First-principles data

We ran r²SCAN on ordered InSe0.5S0.5 (space group #31) (+1.6% biaxial strain in the (001) plane) and found that its computed band gap is 1.71 eV.
We ran SevenNet-0+D3(BJ) (machine-learned potential) on Ba2ZrTiO6 (space group #25) and found that its volume is 14.0 Å³/atom.